fully H-covered Si(111) surface (one terminal H per first-layer Si), band of the C-H stretch of CH2 bonded to C and N (the lower in wavenumber of 2 such; 3 modes per cell) at the reacting site after the step Si-H* + Hf(NEtMe)4 → Si-Hf(NEtMe)3* + HNEtMe, computational cell 1.2 nm² in area / rev-vdW-DF2 (remark: not checked against measurements; the product may have lower forms) / absolute IR intensity A per cell (E-field perpendicular to the surface): 140 km/mol
amorphous SiO2 surface with 4.1 OH groups per nm², band of the bend of OH bonded to Si (the 2nd highest in wavenumber of 3 such; one mode per cell) at the reacting site before the step O-H* + SiH3(NiPr2) → O-SiH3* + HNiPr2, computational cell 1.5 nm² in area / rev-vdW-DF2 (remark: not checked against measurements; one small patch, and a learned potential made the glass) / absolute IR intensity A per cell (E-field perpendicular to the surface): 7.2 km/mol